formula & symmetry & case & theory & remark & maximum atom-resolved spin moment [Bohr magnetons] \\
\hline
MoBr4 & C2/m, monoclinic & - & optB86b-vdW & - & 0.626 \\
A-type Y2O3 & P-3m1, trigonal & P atom occupying an O lattice site (6-fold site), 1 of 18 replaced & TASK & doubtful: differences from other cells or methods may come from unequal k-meshes, smearings or other settings & 0.363 \\
Rb3FeO3 & C2/m, monoclinic & - & mBEEF & - & 3.878 \\
CdCo2F6 (10-10) & P-31m, trigonal & film thickness 4.5 Å & r²SCAN+rVV10 & - & 2.560 \\
CuTaVO6 & P1, triclinic & - & r²SCAN & not the ground state & 0.660 \\
Rb2RhF6 & P-3m1, trigonal & - & HSE & - & 0.699 \\
Rb2RuI6 (111) & Fm-3m, cubic & film thickness 6.4 Å & r²SCAN & - & 1.528 \\
Mg2MnCl6 & - & 2D sheet & GGA-PBEsol & - & 4.447 \\
ZrMnGe2 & P4/nmm, tetragonal & - & r²SCAN & - & 2.771 \\
Na2UF6 & P-3 & - & optPBE-vdW & - & 1.980 \\
VSnPt2Se8 & P2/m, monoclinic & - & HSE12s & - & 1.946 \\
BaIrPtO6 & P312 & - & SCAN & - & 1.289 \\
Fr2AgSbCl6 & Fm-3m, cubic & neutral O in an interstitial position, supercell of 30 atoms & r²SCAN & doubtful & 1.661 \\
wolframite-type MgWO4 & P2/c & Ir substituting for W, 1 in 8 & HSEsol & doubtful: differences from other cells or methods may come from unequal k-meshes, smearings or other settings & 1.227 \\
post-perovskite NaZnF3 & - & neutral Na monovacancy, supercell of 30 atoms & SCAN+rVV10 & - & 0.068 \\
orthorhombic CuGeO3 & - & P atom occupying an O lattice site (3-fold site), 1 of 24 replaced & HSE06+D3(BJ) & not the ground state & 0.760 \\